First-principles data

Cd-site Sb (next to 3 S and 1 Se) in Mg3Cd3S2Se4 (#156) (sublattice concentration 1/12) was studied in hybrid DFT (HSE06), where its calculated HOMO-LUMO energy gap ΔE_HL equals 1.012 eV, its total magnetic moment per cell equals 1 Bohr magnetons and its maximum spin magnetic moment on a single atom equals 0.374 Bohr magnetons.